First-principles data

formula	space group	case	method	V/N [Å3/atom]
GeSi5	I-4m2	-1.6% uniaxial strain along [001]	DFT-r2SCAN	20.3
ordered Cd₀.₈Zn₀.₂S₀.₈Se₀.₂	R3m	biaxial ε_∥ = +2.4%, (0001) plane	DFT-r2SCAN	25.5
Zr2Ge	P4/nmm	-	optPBE-vdW	20.4
Cs2Sr2PBi	P4mm	-	DFT-PBEsol	42.6
Na₆H₄IBr	C2/m	-	optB88-vdW	20.1
ordered Bi₂Te₂Se₀.₅S₀.₅	P2/m	-	HSE06+D3(BJ)	30.1
ordered Al₀.₅In₀.₅GaNAs	Pm	-	HISS	16.9
Zr₃S₄Se₂	Cm	-	DFT (LDA)	21.9
BaV₂P₂	I4/mmm	-	DFT (LDA)	18.5
InSn	P4/mmm	-	DFT-r2SCAN	26.9
LaHgAsO	P4/nmm	-	DFT-HSE06	20.8
ordered Hf₀.₅Ti₀.₅O₃	Pm	-	HSE06+D3(BJ)	10.6
In5GaP4Sb2	P3m1	-	PET-MAD-S 1.6 (machine-learned potential)	27.6
Zr₃Ti₂Zn	P4/mmm	-	BEEF-vdW	19.9
Ti₂Ru₃IrAl₂	I4̄m2	-	DFT-r2SCAN	13.9
Pt₄AgCu₅	Pmmm	-	HISS	13.8